First-principles data

A substitutional Ga impurity at the As site in α-arsenic(III) telluride [C2/m, monoclinic] (4i Wyckoff site, 6 Te neighbours, mean distance 2.88 Å) was studied in DD-RSH-CAM, where its distance from the Ga atom to its nearest neighbour, Te (charge 0) equals 2.63 Å and its displacement of the Ga atom from the lattice site (charge 0) equals 0.82 Å.